DFT results

crystal & functional & remark & Ta–V pair migration energy (Cu sites) [eV] \\
\hline
Ta diffusion in bulk fcc Cu & r²SCAN & this method missed its lab check & 0.77 \\